{"formula": "Si-Si bond cleavage in Si(SiH₃)(OH)₂-SiH₃ (a cluster model of silicon) by OH⁻ in aqueous solution", "case": "1 further explicit water, etchant at 1 mol/L, associative path", "xc": "ωB97M-V/SMD//B3LYP-D4", "remark": "this method missed its lab check; the change with temperature is unreliable; with so few waters the barrier may be far off", "ΔG‡(80 °C, largest rise from reactants or any earlier minimum) [kJ/mol]": 43.2, "log10(k_Eyring/s⁻¹) per bond at 80 °C with 1 mol/L etchant": 6.5}
{"formula": "wet-chemical oxidation by aqueous ClO⁻ of the Si-H bond in Si(OH)₃-H", "case": "3 further explicit waters, etchant at 1 mol/L, multistep oxidation", "xc": "ωB97M-V/SMD//B3LYP-D4", "remark": "this method missed its lab check; the change with temperature is unreliable; only the oxidant's O transfer was searched, and its Cl transfer may be much faster", "ΔG‡(80 °C, largest rise from reactants or any earlier minimum) [kJ/mol]": 83.8, "log10(k_Eyring/s⁻¹) per bond at 80 °C with 1 mol/L etchant": 0.5}
{"formula": "Si–H bond-breaking reaction of SiH(OH)₂-H with water in the aqueous phase", "case": "3 further explicit waters, in pure water, associative path", "xc": "ωB97M-V/SMD//B3LYP-D4", "remark": "this method missed its lab check; the change with temperature is unreliable", "ΔG‡(80 °C, largest rise from reactants or any earlier minimum) [kJ/mol]": 112.8, "decadic logarithm of the Eyring–Polanyi rate per bond in s⁻¹ at 80 °C in neat water": -3.8, "ΔG‡(160 °C, largest rise from reactants or any earlier minimum) [kJ/mol]": 126.4, "decadic logarithm of the Eyring–Polanyi rate per bond in s⁻¹ at 160 °C in neat water": -2.3}
{"formula": "reaction GeH₂(GeH₃)-GeH₃ + OH⁻ (Ge-Ge cleavage, aqueous, Ge cluster model)", "case": "1 further explicit water, etchant at 1 mol/L, direct path with no adduct", "xc": "ωB97M-V/SMD//B3LYP-D4", "remark": "this method missed its lab check; the change with temperature is unreliable; with so few waters the barrier may be far off; ωB97M-V's barriers for Ge and SiGe are far above those from measured etch rates", "ΔG‡(80 °C, largest rise from reactants or any earlier minimum) [kJ/mol]": 99.0, "log10(k_Eyring/s⁻¹) per bond at 80 °C with 1 mol/L etchant": -1.8}
{"formula": "aqueous cleavage of the Si-Si bond of SiH(OSiH3)(SiH3)-SiH3 (a cluster model of silicon's native oxide) by OH⁻ with N(CH3)4⁺", "case": "3 further explicit waters, etchant at 1 mol/L, its parts already together, associative path", "xc": "ωB97M-V/SMD//B3LYP-D4", "remark": "this method missed its lab check; the change with temperature is unreliable; rough, as its top isn't a saddle", "ΔG‡(80 °C, largest rise from reactants or any earlier minimum) [kJ/mol]": 34.3, "per-bond log10 TST rate (rate in s⁻¹) for 1 M preassociated etchant at T = 80 °C": 7.8}
{"formula": "wet-etch step in which H₃PO₄ in water breaks the Si-O bond of the SiO₂ cluster model Si(OH)₂F-OSiH₃", "case": "2 further explicit waters, etchant at 1 mol/L, associative path", "xc": "ωB97M-V/SMD//B3LYP-D4", "remark": "this method missed its lab check; the change with temperature is unreliable", "ΔG‡(80 °C, largest rise from reactants or any earlier minimum) [kJ/mol]": 67.2, "log10(k_Eyring/s⁻¹) per bond at 80 °C with 1 mol/L etchant": 2.9, "ΔG‡(160 °C, largest rise from reactants or any earlier minimum) [kJ/mol]": 84.2, "log10(k_Eyring/s⁻¹) per bond at 160 °C with 1 mol/L etchant": 2.8}
{"formula": "the aqueous cleavage of the Zn-O bond of Zn(OH)(H2O)2-OIn(OH)2(H2O) (a cluster model of an oxide of In, Ga, Zn or Sn, such as IGZO or ITO) by H2O2 (keeping its O-O bond)", "case": "3 further explicit waters, etchant at 1 mol/L, a path on which the metal first binds the new group", "xc": "ωB97M-V/SMD//B3LYP-D4", "remark": "this method missed its lab check; the change with temperature is unreliable; the metal has fewer neighbors than in many solids, so may react far more easily than its film; the metal may hold too few waters; ωB97M-V's barriers on metals are below measured ones; forms with a further bridge, which can be much lower, were left out", "ΔG‡(80 °C, largest rise from reactants or any earlier minimum) [kJ/mol]": 34.1, "log10(k_Eyring/s⁻¹) per bond at 80 °C with 1 mol/L etchant": 7.8}
{"formula": "Si cluster model (ten-atom cage, H-capped as for a (100) face), edge SiH-H, Si-H bond cleavage by HF₂⁻ in water", "case": "3 further explicit waters, etchant at 1 mol/L, associative path", "xc": "ωB97M-V/SMD//B3LYP-D4", "remark": "this method missed its lab check; the change with temperature is unreliable", "ΔG‡(80 °C, largest rise from reactants or any earlier minimum) [kJ/mol]": 90.9, "log10(k_Eyring/s⁻¹) per bond at 80 °C with 1 mol/L etchant": -0.6}